(100)-oriented CoPt₂Cu surface in I4/mmm, #139, 3.8 Å film | v2-sregTM | net magnetic moment μ 0.72 μ_B/atom
Co3NiCu3 in Imm2, (010) surface, 8.7 Å film | BEEF-vdW | net magnetic moment μ 0.81 μ_B/atom
Fe₃As in P6₃/mmc, #194 | mBEEF | net magnetic moment μ 1.89 μ_B/atom
Ni₈P in I4/mmm, #139 | HSE12s (remark: doubtful: the run may have ended in a false, metastable or unconverged electronic or spin state) | net magnetic moment μ 0.69 μ_B/atom
Sc₃Hf₃MnTeSe in P6̄, #174 | HSE06 | net magnetic moment μ 0.28 μ_B/atom
LiCrSe₂ in P3̄m1, #164 | LDA+U | net magnetic moment μ 0.75 μ_B/atom
MnAl₃, thin film exposing the (100) face, about 9 Å thick, with In for the outermost Al | PBEsol | net magnetic moment μ 0.16 μ_B/atom
Co2Pt2NiAl in P4mm, (110) surface, 7.6 Å film | PBEsol | net magnetic moment μ 0.62 μ_B/atom
RhPt₂Zn in R3̄m, #166 | r²SCAN | net magnetic moment μ 0.34 μ_B/atom
Ag₂CrO₂ in P3̄m1, #164 | r²SCAN+SOC | net magnetic moment μ 0.55 μ_B/atom
(112̄0)-oriented Ni₃Fe surface in R3̄m, #166, 7.4 Å film | HSE06 (remark: doubtful: the run may have ended in a false, metastable or unconverged electronic or spin state) | net magnetic moment μ 1.39 μ_B/atom
(112̄0)-oriented PtFeO₂ surface in R3̄m, #166, 4.2 Å film | r²SCAN | net magnetic moment μ 0.99 μ_B/atom
Mn₂Ga₂Se₅ in P3̄m1, #164 | r²SCAN+SOC (remark: not the ground state) | net magnetic moment μ 1.11 μ_B/atom
(010)-oriented FePt₃Ni₄ surface in Immm, #71, 7.5 Å film | r²SCAN+rVV10 | net magnetic moment μ 0.98 μ_B/atom
IrCo₄Ni in C2, #5 | PBEsol | net magnetic moment μ 1.19 μ_B/atom
1T-chromium ditelluride, two-dimensional (2D) nanosheet, 2 layers | LDA | net magnetic moment μ 0.79 μ_B/atom